diffusion of the pair of substitutional C and a vacancy on N sites along the (11-21) twin boundary in WC-type TaN
functional: DFT-r2SCAN
remark: not checked against measurements
segregation energy from the same defect in bulk TaN (negative if bound): -1.45 eV